YMgIn in P-62m / r²SCAN / lattice constant a: 7.527 Å / lattice constant c: 4.662 Å
fluorinated β-Ga2O3(010), with 2.9 terminal F and 8.7 bridging F per nm², surface F atom (bonded to 2 Ga; 0.2 Å below the surface's top heavy atom; one of 4 alike) / r2SCAN on r2SCAN+rVV10 geometries (remark: the surface is metastable, as it has a lower form) / Bader charge of F (ground state): -0.72 e / Bader charge of F (with the core hole, counting its charge): 0.00 e
tetragonal (P42/nmc) ZrO2 with Ge on 6.25% of the cation sites, the dopants occupying adjacent cation planes in turn, normal to the b axis of the polar phase, Zr30Ge2O64 periodic cell, no epitaxial constraint, relaxed lattice / r²SCAN (remark: not checked against measurements) / mean optical permittivity: 5.03
unsupported (-201) nanosheet of 6 cation layers taken from the θ polymorph of Al2O3 (C2/m), indexed with a = 11.8 Å, b = 2.9 Å, c = 5.6 Å, no adsorbates / r2SCAN+rVV10 (remark: not checked against measurements) / surface stress along the cell's 2.90 Å edge (positive if tensile): -4.00 N/m / surface stress perpendicular to the cell's 2.90 Å edge (positive if tensile): -1.57 N/m / magnitude of the shear surface stress along the cell's 2.90 Å edge: 0.00 N/m
gaseous GeH2(OMe)2⁻, doublet, anion of: dimethoxygermane / ωB97X-D3(BJ) (remark: the ion is at best metastable) / zero-point energy: 2.617 eV
the gas-phase reaction MnCp2 + NH3 → MnCp(NH2) + CpH / ωB97M(2)//PBE0-D3(BJ) (remark: not checked against measurements; a ground state's spin is unsure) / reaction enthalpy at 298 K: 79.8 kJ/mol
non-crystalline In–Ga–Zn oxide with [In]:[Ga]:[Zn] = 5:1:3, In atom (bonded to 6 O at 2.09 to 2.47 Å), sample 2, generated by quenching, no defect introduced / r²SCAN (remark: such values missed their lab check, which had only other elements; a learned potential made the glass) / quadrupole coupling C_Q of ¹¹⁵In: -178 MHz / field-gradient asymmetry η: 0.68
an interstitial O2 molecule in amorphous In-Ga-Zn oxide (In:Ga:Zn = 1:3:2), at a site beside a void where it rests at charge 0 as a triplet O2 molecule, with O bonded to no metal, and O bonded to no metal / DD-PBE0 (remark: a learned potential made the glass; not checked against measurements, and a related check on crystals missed; one site in one model) / transition level below conduction band (0/-2): 0.83 eV / transition level below conduction band (0/-1): 0.74 eV / transition level below conduction band (-1/-2): 0.91 eV